First-principles data

LiYS2 (R-3m); HSE06; heat of formation: -2.05 eV atom⁻¹
YAgZnAs2 (P3m1); r²SCAN+rVV10; heat of formation: -0.75 eV atom⁻¹
Sc3NiGa3Ge2 (P-62m); r²SCAN; heat of formation: -0.72 eV atom⁻¹
TaNbB2 (Amm2); PBE; heat of formation: -0.81 eV atom⁻¹
Fe2O(AsO4) (C2/c); PBE0; heat of formation: -1.54 eV atom⁻¹
InAlO3 (C2/m); r²SCAN; heat of formation: -2.54 eV atom⁻¹
NaFe2Cl7 (P21); PBE; heat of formation: -1.04 eV atom⁻¹
Fe2MnGa (Cmcm); r²SCAN; heat of formation: -0.11 eV atom⁻¹
NaPO2F2 (Pnma); PBE0; heat of formation: -2.58 eV atom⁻¹
Cs2BaP2O7 (C2); r²SCAN; heat of formation: -2.70 eV atom⁻¹
HoAu (Pm-3m); r²SCAN; heat of formation: -0.95 eV atom⁻¹
Ca5Ga2As6 (Pbam); r²SCAN; heat of formation: -1.13 eV atom⁻¹